We ran r²SCAN on a neutral Ga vacancy in Ga2Al3Sb5 (I-4m2) (30-atom cell) and found that its mean outward shift of the defect site's first shell of neighbours is -0.196 Å and its largest shift of a host atom is 0.212 Å.